Calculated properties

## SrCaGaSbO6 in I-4
r2SCAN+D3(BJ) results
volume: 11.7 Å³/atom

## RbCsHOCl in P1, no. 1
DFT-PBEsol results
lattice parameter a: 4.427 Å
b-axis length: 4.435 Å
c lattice constant: 6.874 Å
ρ: 3.421 g/cm^3
average nearest-neighbor distance: 2.064 Å

## Sc2AuIn in P4/mmm, at 1 GPa
DFT (LDA) results
remark: doubtful
mean Fermi speed: 3.201 10⁵ m/s

## WPt2 in Immm, -1.5% uniaxial strain along [100]
r2SCAN+SOC results
volume: 15.0 Å³/atom

## SrZnOTe in P63mc
DFT-r2SCAN results
formation energy: -1.84 eV/atom

## Cr4MnCaSe8 in F-43m, no. 216, ε_[111] = +0.5%, uniaxial
PET-OMat-S (machine-learned potential) results
energy difference ΔE with respect to the unstrained lattice: 0.124 meV per atom
σ (uniaxial, tension positive): 0.308 GPa

## Ti2Co2Cu in Immm
DFT-r2SCAN results
formation energy: -0.13 eV/atom

## GaVTa in Imma, no. 74, (100) biaxial strain, ε∥ = +1%, ε⊥ = 0
HSE12s results
calculated band-gap energy: 0.00 eV